Computed values

| Formula | System | Method | Remark | Quadrupole coupling C_Q of ⁷¹Ga [MHz] |
|---|---|---|---|---|
| a-InGaZnO4 | Ga atom (bonded to 4 O at 1.82 to 1.86 Å), quenched, defect-free, sample ID 3 | HSE06 on r2SCAN geometries | such values missed their lab check; a learned potential made the glass; the sign means little, as η is near 1 | -14.5 |